With GGA-PBEsol, we obtain for RbKZnO2 (I4mm) a static dielectric constant ε_0 of 7.2.